Q: What does r²SCAN ΔSCF on r²SCAN+rVV10 geometries give for a W atom (in F5W; bonded to 5 F, and to O of the surface) of the adsorbed product of the step O-H* + WF6 → O-WF5* + HF on AlN(10-10) with 1 ML of OH on Al and 1 ML of H on N (1 ML = one per top-layer atom of that element) (surface coverage 1.08 nm⁻²) (remark: not checked against measurements; the surface is metastable, as it has a lower form; the product may have lower forms; less sure for a transition metal in a compound)?
A: The initial-state component of the W 4f7/2 binding energy shift with respect to W coordinated by 6 F atoms in gaseous WF6 is -1.47 eV.